Simulation summary

Q: What does r²SCAN+SOC give for CsRbPdSe2 [C2/m] (C2/m order with 36% unlike pairs) (remark: doubtful: it includes the strain energy of another functional's geometry)?
A: The E − E(C2/m order, 71% unlike pairs) is -4.333 meV per atom.